yttrium rhodium arsenide YRhAs [P-62m] / r2SCAN / plasma frequency: 2.83 eV / rms Fermi velocity: 3.01 ×10⁵ m/s / resistivity times mean free path: 20.0 ×10⁻¹⁶ Ω m² / lowest plasma frequency: 2.26 eV / highest plasma frequency: 3.71 eV / resistivity times mean free path along best axis: 13.3 ×10⁻¹⁶ Ω m²
Zr-Ni-Ir-In compound ZrNiIrIn [F-43m] / r2SCAN / plasma frequency: 0.96 eV / rms Fermi velocity: 2.11 ×10⁵ m/s / resistivity times mean free path: 127 ×10⁻¹⁶ Ω m²
scandium selenide Sc6Se5 [C2/m] / r2SCAN / plasma frequency: 2.25 eV / rms Fermi velocity: 2.68 ×10⁵ m/s / resistivity times mean free path: 28.7 ×10⁻¹⁶ Ω m² / lowest plasma frequency: 2.19 eV / highest plasma frequency: 2.30 eV / resistivity times mean free path along best axis: 28.3 ×10⁻¹⁶ Ω m²
cesium silver manganese iodide CsAgMn2I8 [R-3] / r2SCAN+U+rVV10 / plasma frequency: 1.00 eV / rms Fermi velocity: 1.62 ×10⁵ m/s / resistivity times mean free path: 87.5 ×10⁻¹⁶ Ω m² / lowest plasma frequency: 0.67 eV / highest plasma frequency: 1.13 eV / resistivity times mean free path along best axis: 71.3 ×10⁻¹⁶ Ω m²